Calculated properties

When a surface N atom (bonded to H and Si, and to Ti of the adsorbate; donating an H bond to N; 0.1 Å above the adsorbate-free surface's top heavy atom) beside the adsorbed product of the step N-H* + Ti(NMe2)4 → N-Ti(NMe2)3* + HNMe2 on β-Si<sub>3</sub>N<sub>4</sub>(0001) surface with 6.0 NH<sub>2</sub> and 6.0 NH groups per nm² (coverage 0.67 × 10¹⁴ cm⁻²) is calculated with r²SCAN+rVV10 (remark: the product may have lower forms), the bond length N-H is 1.02 Å, the bond length N-Si is 1.72 Å, the bond length N-Ti (to the adsorbate) is 1.93 Å and the hydrogen-bond length from H to its acceptor (donated to N) is 2.14 Å.